Calculated properties

Compound, Symmetry, System, Method, Computed energy band gap [eV], experimental value
HfTa2N3, P-3m1, -, PBE, 0.00, -
Ag2InScO4, P-3m1, -, GW (G0W0 from PBE), 1.98, -
InGa5N2As4, No. 6, -, PBEsol, 0.00, -
Ga3AlAs3Sb, Cm, -, r²SCAN, 0.80, -
D03 Fe3Ga, No. 225, at 5 GPa, LDA, 0.00, -
Ir2AgCuAl12, No. 156, at 20 GPa, vdW-DF-C09, 0.00, -
MgAl2SnO6, No. 155, -, HSEsol, 3.22, -
rutile hafnium oxide, -, -, HSE06, 5.67, HfO2 (phase not stated): band gap 5.6 eV
HfZrNbN3, No. 164, -, vdW-DF-cx, 0.00, -
Si2CGe, No. 8, -, AM05, 0.00, -
GeSiO4, No. 4, -, HSE06, 5.74, -
BaPbHf2O6, Pmm2, -, PW91, 3.62, -